optPBE-vdW predicts that V substituting for Ge in orthorhombic GeS in Pnma (1 in 16) has a total magnetization of the cell of 3 μB and a highest spin magnetic moment among all atomic sites of 2.448 μB.

r²SCAN+rVV10 gives Cr substituting for Ni (site 2 of 2) in α-NiMoO4 in C2/m (1 in 4) a total magnetization of the cell of 8 μB and a highest spin magnetic moment among all atomic sites of 2.369 μB.